Computed values

Formula & Case & Theory & Remark & Result \\
\hline
V_O near the Al₂O₃/GaN(0001) interface & 4.8 Å into amorphous Al₂O₃ from interface 1 (Ga face, (0001), of GaN) & TASK & one site in one model; a metastable level in HSE06; a lower state of another sort isn't counted; a lower structure may be missing; the same calculation in HSE06 missed its lab check & E_t − E_v (+2/+1), GaN 1.52 eV \\
an N vacancy near the interface of SiO2 on the polar faces of GaN & 5.9 Å into the GaN from interface 2, the N face, (000-1), of GaN against SiO2, at a site bonded to 4 Ga & HISS & one site in one model; not converged with the cell's size; the same calculation in HSE06 missed its lab check & E_t − E_v (+3/+1), GaN 0.88 eV \\
N vacancy in the near-interface region of Si₃N₄ on polar-face GaN & in GaN, 0.8 Å from interface 2 (GaN (0001̄), N face, against Si₃N₄), 3 Ga + 1 Si neighbours & r2SCAN & one site in one model; not converged with the cell's size; the same calculation in HSE06 missed its lab check & E_t − E_v (+1/-1), GaN 1.74 eV \\
Ga dangling bond (backed by three N) with added NH2 near the interface of HfO2 on GaN(0001) & 0.7 Å deep in GaN, interface 1, Ga-face (0001) GaN/HfO₂ & r2SCAN & one site in one model; one charge is only metastable; a lower structure may be missing; the passivant also bonds to other atoms; its depth differs with its charge; the same calculation in HSE06 missed its lab check & E_t − E_v (+1/0), GaN -0.27 eV \\